{"compound": "chromium(II,III) oxide", "space_group": "I41/amd, tetragonal", "method": "r2SCAN+U", "energy of formation [eV per atom]": -2.18, "expt.": "Cr3O4 (phase not stated): formation enthalpy -1417.5 kJ/mol (298 K)"}
{"compound": "Ti2MoN4", "space_group": "Pnma, orthorhombic", "method": "r2SCAN", "net moment [μB per atom]": 0.00}
{"compound": "Bi2NiHfO6", "space_group": "P21/c", "method": "r2SCAN+U+rVV10", "volume [Å³ per atom]": 14.2}
{"compound": "CrWF7", "space_group": "P-1, triclinic", "method": "r2SCAN+U+rVV10", "energy of formation [eV per atom]": -2.81}
{"compound": "AuGeAs", "space_group": "R3m", "system": "no spin", "method": "r2SCAN+rVV10", "energy of formation [eV per atom]": 0.01}
{"compound": "Li2Ti2VN5", "space_group": "P-1, triclinic", "method": "r2SCAN", "energy of formation [eV per atom]": -1.36}
{"compound": "VRu2B", "space_group": "P63/mmc", "method": "r2SCAN", "largest atomic moment [μB]": 1.48, "magnetisation [T]": 0.37, "size of the spin polarisation at Fermi level [%]": 8, "lead of parallel spins over the best other order [meV per magnetic atom]": 43}
{"compound": "KNaBa2S3", "space_group": "R3m, rhombohedral", "method": "r2SCAN+rVV10", "energy of formation [eV per atom]": -1.90}